Calculated properties

monoclinic ordered LiTe0.5S0.5 (Cm) / r²SCAN+D3(BJ)-ATM (remark: doubtful: it includes the strain energy of another functional's geometry) / alloy formation enthalpy from the P-1 parent compounds LiS and LiTe 40.66 meV per atom
tetragonal SrAgSeCl (P4/nmm), on the lattice of SrAgTeCl / DFT-PBEsol (remark: doubtful) / ε∞ (isotropic average) 6.500 / long-wavelength refractive index n∞ averaged over polarisation directions 2.550
orthorhombic Co3Al2Ge2 (Immm) / HSE03 / computed VBM–CBM gap 0.00 eV
Ca2CdZn3Te6 (P3m1) / DFT (LDA) / computed VBM–CBM gap 1.16 eV